Simulation summary

| Crystal | Symmetry | System | Functional | Result | experimental value |
|---|---|---|---|---|---|
| SbAsO4 | P21/m | sheet, 2 layers | r²SCAN+D3(BJ) | cleavage energy 0.49 J/m2 | - |
| O2-LiCoO2 | P63mc | (11-20) surface, 4.2 Å film | DFT-PBEsol | surface energy 2.20 J/m2 | - |
| orthorhombic Th3In5 | #63 | Cd_In defect (site 2 of 3), site fraction 1/20 | DFT (r2SCAN) | density of states within about 0.4 eV of the Fermi level 0.501 states/eV per atom | - |
| A-type yttrium sesquioxide | - | (11-20) slab, thickness t = 7.3 Å | HSE06@PBE | electron affinity 1.34 eV | Y2O3 (Ia-3): electron affinity 1.84 eV |